{"formula": "CaAlNi4", "sg": "F-43m", "xc": "DFT-PBEsol", "enthalpy of formation [eV per atom]": -0.24}
{"formula": "W4C3", "sg": "Cmmm", "xc": "vdW-DF-cx", "remark": "doubtful: it includes the strain energy of another functional's geometry", "enthalpy of formation [eV per atom]": 0.03}
{"formula": "LaAg2ZnIn", "sg": "Cmcm", "xc": "DFT-PBEsol", "enthalpy of formation [eV per atom]": -0.27}
{"formula": "SnGeAs2", "sg": "I-42d", "xc": "PET-MAD-S 1.6 (machine-learned potential)", "remark": "doubtful: it relaxed to a cell whose proportions differ from the given one's by over 8%", "enthalpy of formation [eV per atom]": 0.17}
{"formula": "Ti3Ni2PdGe3", "sg": "Amm2", "xc": "r²SCAN-L", "enthalpy of formation [eV per atom]": -0.61}
{"formula": "WMoIrPt", "sg": "Pmmm", "xc": "DFT-PBEsol", "enthalpy of formation [eV per atom]": -0.30}
{"formula": "Rb2ZrBr6", "sg": "I4/m", "xc": "DFT-PBEsol", "enthalpy of formation [eV per atom]": -1.78}
{"formula": "Na2CaGeCl6", "sg": "R3", "xc": "DFT (LDA)", "remark": "doubtful: it includes the strain energy of another functional's geometry", "enthalpy of formation [eV per atom]": -1.83}